First-principles data

Within ωB97X-D3(BJ), the protolytic elimination of H2 from SiHI2NH2 + NH3 to form SiI2(NH2)2 in the gas phase is found to have a length of the reacting Si–H bond in the first reactant of 1.47 angstrom, a first-reactant Mayer bond order for the Si–H bond that undergoes reaction of 0.95, a Si partial charge in the first reactant (Hirshfeld scheme) of 0.30 e, a H–N bond length (reacting bond, second reactant) of 1.01 angstrom and a Mayer bond order of the reacting H-N bond in the second reactant of 1.00.

Within r2SCAN, Mo migration by the vacancy mechanism in NiSi2 [Fm-3m] (on Ni's site, paired with a vacancy of Ni, rich limits set by the pure elements or spontaneous vacancies, ignoring other compounds) (remark: this method missed its lab check; an upper bound; diffusion in real samples may be far faster) is found to have an E_a for diffusion, equilibrium c_v, Ni-rich of 5.11 eV and an E_a for diffusion, equilibrium c_v, Si-rich of 4.77 eV.

Within HSE06, the point defect Pt_In in ordered In0.25Al0.75As [P-43m] (alloy with ordered site occupancies) (remark: spin-orbit coupling matters here, and is left out; less sure for a partly filled d or f shell; a charge may not be stable) is found to have a triple acceptor level (-2/-3) above E_v of 2.06 eV and a triple acceptor level (-2/-3) below E_c of 0.09 eV.

cleavage of the W(CO)5–O(THF) dative bond in gas-phase W(CO)5(thf), giving W(CO)5 + THF (thf: tetrahydrofuran) was studied in ωB97M-V//ωB97X-D3(BJ) (remark: not checked against measurements), where its bond strength (BDE, 0 K) equals 1.27 eV.

gaseous IrF (name: iridium monofluoride) was studied in binary-encounter-Bethe (BEB) theory on G0W0 levels//ωB97X-D3(BJ) (remark: not checked against measurements), where its total cross section for ionization by electron impact at 70 eV equals 8.29 Å², its total cross section for ionization by electron impact at 100 eV equals 8.19 Å², its total cross section for ionization by electron impact at 200 eV equals 6.79 Å², its total cross section for ionization by electron impact at 500 eV equals 4.17 Å² and its total cross section for ionization by electron impact at 1000 eV equals 2.57 Å².

The Y_Al–Zn_Al complex in wurtzite AlN [P6_3mc] (charge 0, spin 1/2, about Cs symmetry, nucleus: Y with 5 N at 2.14 to 2.82 Å, part of the defect, 2.17 Å from the atom with the most spin) was studied in DD-PBE0 on HSE06 geometries, where its spin density integrated over the atom's Voronoi cell equals 0.031 electrons.

SF6 on bare beta-Si3N4(0001) (coverage 0.67 × 10¹⁴ cm⁻², molecular state) was studied in r2SCAN+rVV10 (remark: the surface is metastable, as it has a lower form; at best metastable, as a reacted form is lower in r2SCAN+rVV10), where its minimum F-Si distance between adsorbate F and surface Si equals 1.92 angstrom and its largest change in S-F bond length on adsorption equals 0.147 angstrom.

a (0001) slab in vacuum with 7 cation layers cleaved from bulk wurtzite ZnO (space group P6_3mc) (2×2 cell, with 2 × (OH⁻ added on the positive face and H⁺ added on the negative face), doped with 2 N for O and 1 O vacancy per 36 Å² cell, dopants in the outermost cation layer at the polarization's positive face) was studied in r2SCAN+rVV10 (remark: not checked against measurements), where its ⟨N_cat⟩ of N equals 4, its ⟨d_bond⟩ of N equals 1.940 angstrom, its average Bader charge on the nitrogen atoms equals -1.44 e, its mean number of cations bound to NH2 equals 2, its mean bond length of NH2 equals 2.04 Å and its mean Bader charge of NH2 equals -0.55 e.

Within r2SCAN on r2SCAN+rVV10 geometries, an Al atom (in CH3Al; bonded to C, and to 3 O of the surface) of the adsorbed product of the step O-H* + O-AlMe2* → (O)2AlMe* + CH4 (earlier: AlMe3 monomer binds at O-H and loses Me as CH4) on amorphous Ta2O5 with 4.7 OH groups/nm² (adsorbed at an areal density of 0.79/nm²) (remark: one small patch, and a learned potential made the glass; the surface is metastable, as it has a lower form; the product may have lower forms) is found to have a ground-state Bader charge of Al of 2.41 e, a Bader charge on Al in the core-hole state, including the charge of the hole of 2.73 e and an increase in the adsorbate's Bader electron population with the core hole (an overestimate of the charge transfer) of 0.38.

Within r2SCAN with a full core hole, an O atom (neighbours Zn at 1.96 Å (which has 4 O), Zn at 2.00 Å (5 O), In at 2.10 Å (5 O), In at 2.47 Å (6 O)) in In-Zn-O in the amorphous phase (In:Zn at. ratio 1:3) (defect-free, melt-quenched sample 7, broadened by 1 eV, energy scale aligned to the experimental peak of ZnO) (remark: not checked against measurements; a learned potential made the glass) is found to have an oxygen K-edge photoabsorption cross section at peak 1 of 2 of 1.11 Mb and a cross section at the 2nd of 2 maxima in the O K-edge NEXAFS of 0.43 Mb.

Within rev-vdW-DF2, Mo(111) with N at the transition state for inward diffusion (N overlayer of 5.8 nm⁻² (3/cell), least-bound adatom between its lowest-energy sites at depth ≤ 2.15 Å and at 2.15–4.3 Å, the rest remaining on the surface) is found to have a perpendicular height of nitrogen measured from the outermost atoms of the clean surface of -3.69 angstrom, a shortest d(N–Mo) of 1.95 angstrom, a minimum separation between this N and the remaining N adatoms of 4.49 angstrom and an atoms-in-molecules (AIM) charge of nitrogen of -1.34 e.

A Ga atom (bonded to 4 O; 3.04 Å from the defect) at an O vacancy holding one H (charge +1; as H on metal; the missing O was bonded to 1 Ga and 3 Zn; nearest metals Zn at 1.6 Å, Ga at 2.3 Å, Zn at 2.5 Å, Ga at 3.0 Å and Zn at 3.2 Å) in a-In–Ga–Zn–O with cation ratio In:Ga:Zn = 1:3:6 was studied in r2SCAN (remark: not checked against measurements; a learned potential made the glass; without the cell's charged background, about 0.2 eV higher per unit of positive charge; with the core hole its sign may differ), where its initial-state chemical shift of the Ga 1s binding energy from its mean in the defect-free film equals 0.36 eV and its initial-state contribution to the Ga 1s binding energy shift, referenced to the same atom with no defect present equals -0.06 eV.

Within PBEsol on HSE06 geometries, the Mg_B–V_N complex in hexagonal BN (at the measured lattice, charge -1, spin 1/2, about Cs symmetry, nucleus: B with 2 N at 1.46 to 1.55 Å, with the most spin, mean of 2 alike) is found to have an isotropic ¹¹B hyperfine coupling constant of 15.0 MHz, a ¹¹B anisotropic hyperfine constant b (A∥ = a + 2b) of 15.4 MHz, an e²qQ/h for ¹¹B of 1.92 MHz and a spin density integrated over the atom's Voronoi cell of 0.262 electrons.

Within r2SCAN-D4//ωB97X-D3(BJ), gaseous MnCp(CO)(NCMe) (name: (acetonitrile)(carbonyl)(cyclopentadienyl)manganese) (remark: not checked against measurements; a ground state's spin is unsure; the ion may have a lower form) is found to have an adiabatic electron affinity (AEA) for forming the rearranged anion of 1.04 eV.

rock-salt MgO with 1 Hf for Mg and 1 Mg vacancy in 16 formula units (lowest arrangement found, stress-free, space group I4/mmm, pseudocubic axes a ≤ b ≤ c, single domain at 0 K and fixed strain) was studied in LDA (remark: the same calculation in r2SCAN+rVV10 missed its lab check; r2SCAN+rVV10 misses the rise in permittivity seen in real (Be,Mg)O films), where its average static dielectric constant equals 11.0, its static dielectric constant along a equals 10.9, its static ε_r along b equals 10.9 and its static relative permittivity along the c axis equals 11.3.

Within LAK on r2SCAN geometries, an O atom (neighbours Ga at 1.90 Å (which has 5 O), Ga at 1.91 Å (4 O), Ga at 1.92 Å (3 O); 2.62 Å from the defect) at an O vacancy holding one H (charge +1; as H on metal; the missing O was bonded to 1 In and 2 Ga; nearest metals Ga at 1.8 Å, In at 2.3 Å, Ga at 3.0 Å, Ga at 3.6 Å and Ga at 3.7 Å) in In-Ga-O in the amorphous phase (In:Ga at. ratio 1:5) (remark: such values missed their lab check; a learned potential made the glass; includes a lasting rearrangement of the glass) is found to have a ¹⁷O quadrupolar coupling constant C_Q of 4.94 MHz and a quadrupole asymmetry parameter η of 0.53.

Within r2SCAN, an extra W atom in amorphous Si3N4 (charge 0, mean over cells' lowest sites) (remark: not checked against measurements; a learned potential made the glass; the guest binds to a flaw of the glass in some cells; the glass settled further in some cells) is found to have an E_sol vs. bulk W of 3.25 eV and a dissolution energy with respect to a free W atom of -4.67 eV.

Randomly distributed substitutional Si on Al sites in RhAl [Pm-3m] (c = 2.8/100 per lattice site, or 6% relative to Al sites only) was studied in PBEsol, where its minimum Si–Si nearest-neighbor distance equals 3.04 angstrom, its shortest Si–Al distance equals 2.96 angstrom, its shortest Si–Rh distance equals 2.49 angstrom, its minimum Al–Al nearest-neighbor distance equals 2.92 angstrom, its shortest Al–Rh distance equals 2.54 angstrom and its minimum Rh–Rh nearest-neighbor distance equals 2.85 angstrom.

the reaction RhF5* → RhF4* + F* on Si-terminated MnP-type RhSi(011) (axes b < a < c) precovered with 7.6 F per nm² (1.58 nm² cell) was studied in RPBE//rev-vdW-DF2 (remark: the surface itself rearranges; the layer rearranges into a higher form than its reference, and a lower one may exist; the search may have missed a lower arrangement of the layer; the clean surface's value is doubtful), where its ΔE_TS relative to the clean surface (gas-phase reference for both) equals 2.86 eV.

Within r2SCAN+rVV10, the GaN(0001) surface precovered with 3/4 ML NH2 and 1/4 ML NH3 atop Ga, with 1.0 HF per nm² then adsorbed (periodic surface cell, 1.05 nm² in area) (remark: from a provisional projection; the polar slab has an unscreened field) is found to have a mean F-Ga ICOHP for added F bonded to 1 Ga of -5.80 eV and a mean ICOBI per F–Ga bond, added F with 1 Ga neighbours of 0.50.

Within r2SCAN, an O atom (bonded to 2 In and 1 Zn; 2.32 Å from the defect) at interstitial H (charge +1; as a hydroxyl; nearest metals In at 2.4 Å, In at 2.4 Å, Ga at 2.4 Å, Zn at 2.6 Å and Zn at 3.2 Å) in amorphous In-Ga-Zn oxide (In:Ga:Zn = 3:1:2) (remark: not checked against measurements; a learned potential made the glass; without the cell's charged background, about 0.2 eV higher per unit of positive charge; with the core hole its sign may differ) is found to have an initial-state chemical shift of the O 1s binding energy from its mean in the defect-free film of -0.40 eV and an initial-state contribution to the O 1s binding energy shift, referenced to the same atom with no defect present of 0.10 eV.

a Ga dangling bond (backed by three N) with added H near the interface of Si3N4 on the polar faces of GaN (0.6 Å into the GaN from interface 1, the Ga face, (0001), of GaN against Si3N4) was studied in HISS (remark: one site in one model; shallow levels aren't counted; a lower structure may be missing; the passivant doesn't stay bonded at the defect; a form with H as a separate proton is probably lower; the defect moves or rebonds away from this site), where its most stable defect charge state with the Fermi energy at the valence-band maximum of GaN equals 0.00 e and its favored charge state under n-type-limit conditions, E_F = E_C of GaN equals -2 e.

Within PBEsol on HSE06 geometries, C on O's site in rutile SnO2 [P42/mnm] (charge +3, spin 1/2, about C1 symmetry, nucleus: Sn with 6 O at 1.98 to 2.29 Å, 3.16 Å from the atom with the most spin) (remark: this charge is never the stable one; a lower, rearranged state exists; the isotropic part lacks core polarization) is found to have an isotropic component of the tin-119 hyperfine tensor of -95.2 MHz and a ¹¹⁹Sn dipolar hyperfine coupling T (A∥ = a_iso + 2T) of -6.88 MHz.

Ir on Al's site in GaAlSb2 [P-4m2] (an ordered alloy) was studied in HSE06 (remark: a lower state may be missing), where its full width at half maximum of the emission band at 300 K for hole capture at charge -1 equals 0.19 eV.

tetragonal (P42/nmc) HfO2 with La on 6.25% of the cation sites and compensating vacancies on 1.56% of the O sites (clamped to the polar phase's (001) plane at -2% biaxial strain, in its own lowest orientation, one quasi-random Hf30La2O63 cell) was studied in r2SCAN+rVV10 (remark: this method missed its lab check; the tetragonal cell is distorted, and is tetragonal only on average), where its energy referenced to the polar Pca21 film equals 32.9 meV per formula unit.

Within rev-vdW-DF2, the band of the antisymmetric Si-C stretch of CH3 bonded to Si (mixed with the rock of CH3 bonded to Si; skeletal bend at Si bonded to two C, N and O; one mode per cell) at the reacting site after the step O-H* + SiMe3(NEt2) → O-SiMe2(NEt2)* + CH4 on amorphous SiO2 with 4.1 OH per nm² (1.5 nm² cell) (remark: one small patch, and a learned potential made the glass; the product may have lower forms) is found to have a d_avg of the bonds involved in the stretching mode of 1.866 angstrom.

The band of the wag of CH2 bonded to C and three Ru (mixed with the twist of CH2 bonded to C and three Ru; antisymmetric deformation of CH3 bonded to C; one mode per cell) at the reacting site before the step Et* + H* → C2H6 (earlier: C2H6 dissociates at a bond to H) on bare Ru(0001) (1.0 nm² cell) was studied in rev-vdW-DF2 (remark: not checked against measurements), where its integrated IR absorption intensity per cell, polarised along the surface normal equals 1.5 km/mol.

polar orthorhombic Hf0.5Zr0.5O2 whose cation sites are 12.5% La and 6.25% Ti, with 3.12% of the O sites vacant to compensate (fully relaxed (zero stress), one Hf13Zr13La4Ti2O62 SQS realization, single ferroelectric domain, Voigt axes 1 ∥ long lattice vector and 3 ∥ P counted from fluorite) was studied in LDA (remark: not checked against measurements; the polar phase is strongly distorted; functionals disagree widely), where its piezoelectric tensor component e33 equals 0.13 C m⁻².

Within CCSD(T)//ωB97X-D3(BJ), the gas-phase dissociation AlMe2(OSiMe3) → AlMe2 + OSiMe3 (remark: not checked against measurements) is found to have a bond strength (BDE, 0 K) of 6.00 eV.

Within LAK on r2SCAN geometries, an O atom (bonded to 4 Zn; 2.65 Å from the defect) at interstitial H (charge -1; as a hydroxyl; nearest metals Zn at 2.4 Å, Zn at 2.4 Å, Zn at 2.6 Å, Zn at 2.8 Å and In at 2.9 Å) in In-Zn-O in the amorphous phase (In:Zn at. ratio 1:5) (remark: such values missed their lab check; a learned potential made the glass; it may ionize in a larger cell; metals trap two of the electrons, and in HSE06 such forms are almost never as stable as charge +1) is found to have a ¹⁷O quadrupolar coupling constant C_Q of -3.13 MHz.

The point defect B_P in B3 AlP (neutral defect with 2 unpaired electrons, concentration 1 × 10²⁰ cm⁻³) was studied in PBEsol (partly with r2SCAN force constants) + T-matrix and Boltzmann transport (remark: the same calculation in r2SCAN missed its lab check; leaves out scattering by the defect's spin or reorientation; rough, as its electronic state depends on the k-points), where its κ_L (300 K, boundary MFP 20 nm) equals 8.76 W/m-K, its κ_L (300 K, boundary MFP 100 nm) equals 15.6 W/m-K and its κ_L (300 K, boundary MFP 1000 nm) equals 23.4 W/m-K.

the reactant complex of the gas-phase protolysis Pt(CH3)2(cod) + (CH3)2NNH2 → Pt(CH3N(CH3)NH)(CH3)(cod) + CH4 (singlet; cod: 1,5-cyclooctadiene) was studied in PW6B95-D3(BJ)//ωB97X-D3(BJ) (remark: not checked against measurements), where its ΔH_298 with respect to the isolated reactants equals -28.6 kJ mol⁻¹.